Simulation summary

Within SG4, trigonal CuLi2IrH6 (space group P-3m1) is found to have a reciprocal of the direction-averaged inverse hole effective mass of 0.702 m0, a VRH shear modulus G of 16.90 GPa, a Young's modulus (Voigt–Reuss–Hill average) of 44.48 GPa, a C11 of 70.91 GPa and a C12 of 13.63 GPa.